compound & symmetry & system & method & remark & result & measured \\
\hline
NbO2 & P21/c & - & r2SCAN meta-GGA & - & volumetric mass density 6.37 g/cm3; cohesive energy per atom 6.78 eV per atom; total DOS at the Fermi energy 0.073 per eV per atom & NbO2 (I41/a): density 5.9 g/cm³ (X-ray); NbO2 (tetragonal, I41/a): cohesive energy 6.9272 eV per atom (0 K) \\
ZrVZn & Imma & - & r2SCAN meta-GGA & - & volume per atom 17.1 A^3/atom & - \\
Nb₂Mn₂Si & C2/m, monoclinic & double counting: fixed, bands: pbesol, kelvin: 600 & PBEsol+DMFT at 600 K with a fixed double counting, paramagnetic & - & paramagnetic DMFT band gap 0.0 eV; DMFT mass enhancement 1/Z 2.29; DMFT Sommerfeld coefficient per mole of formula units 39.0 mJ/(mol K²); maximum persistent local moment μ_loc (one Cartesian component, paramagnetic DMFT) 1.35 μ_B; largest single-axis instantaneous local moment from dynamical mean-field theory 2.38 μ_B & - \\
Mg₂ScV₃N₆ & C2/m, monoclinic & - & r2SCAN meta-GGA & - & formation enthalpy -1.35 eV per atom & - \\
Mn₃Cu & Pm-3m, cubic & - & r2SCAN meta-GGA & - & formation enthalpy 0.02 eV per atom & - \\
Ga₅Ge₂ & C2/m, monoclinic & - & r2SCAN meta-GGA & - & volumetric mass density 5.62 g/cm3; energy above the convex hull of competing phases 42 meV/atom; cohesive energy per atom 3.09 eV per atom; total DOS at the Fermi energy 0.17 per eV per atom & - \\
MgCrF₇ & Imma, orthorhombic & - & r²SCAN+U & - & formation enthalpy -2.79 eV per atom & - \\
Fe₆CoRhPt & P-3m1, trigonal & - & r2SCAN meta-GGA & - & formation enthalpy -0.18 eV per atom & - \\
MnRhZrO5 & P21/c & - & r²SCAN+U & - & largest atomic magnetic moment 3.27 μ_B; spontaneous magnetization 0.00 T; energy gain of the FM state over the most stable alternative spin configuration -13 meV per magnetic atom & - \\
Zr₃Ti₂Mn₃ & C2, monoclinic & spin-paired calculation & r2SCAN meta-GGA & - & volumetric mass density 6.78 g/cm3; cohesive energy per atom 4.44 eV per atom; total DOS at the Fermi energy 1.029 per eV per atom & - \\
Ag2ScRuO5 & C2/m & - & r2SCAN meta-GGA & - & volumetric mass density 6.39 g/cm3; energy above the convex hull of competing phases 14 meV/atom; cohesive energy per atom 4.90 eV per atom; total DOS at the Fermi energy 0.07 per eV per atom & - \\
Ag₂CoGe₂Te₅ & Pca2₁, orthorhombic & - & r²SCAN+rVV10 & - & volume per atom 24.6 A^3/atom & - \\
MoMn₃AlAs₄ & Cmc2₁, orthorhombic & - & r²SCAN+rVV10 & the magnetic order is undecided & magnetic moment 0.00 μ_B/atom & - \\
NaTaWN₄ & P-1, triclinic & - & r2SCAN meta-GGA & - & volume per atom 13.0 A^3/atom & - \\
Bi2ZrSnS6 & Cm & - & r²SCAN+rVV10 & - & magnetic moment 0.00 μ_B/atom & - \\
Zn₂InAlSeS₄ & R3m, rhombohedral & - & optB86b-vdW & - & volume per atom 21.1 A^3/atom & - \\